K2NiF4-type calcium orthogermanate was studied in HSE06, where its calculated min. direct gap equals 5.61 eV and its calculated E_gap with SO coupling equals 5.09 eV.

monoclinic TlScSiS4 in C2/m was studied in HSE06, where its calculated min. direct gap equals 2.95 eV and its calculated E_gap with SO coupling equals 2.83 eV.